We ran optB88-vdW//r2SCAN+rVV10 on the reaction [C6H15O3Si]* + Ru(EtCp)2 → EtCp* + [C6H15O3Si]Ru(EtCp)* (Ru(EtCp)2 = bis(ethylcyclopentadienyl)ruthenium) at a full inhibitor layer of trimethoxy(propyl)silane (bound by Si(nPr)(OMe)3 → SiC6H15O3* + ½ H2; 1.9 per nm²) on clean Ru(0001) surface (1.57 nm² cell) (remark: not checked against measurements; a higher saddle may lie on the way) and found that its energy of the transition state with respect to the separated reactants is 2.98 eV and its energy barrier with respect to the adsorbed state is 4.06 eV.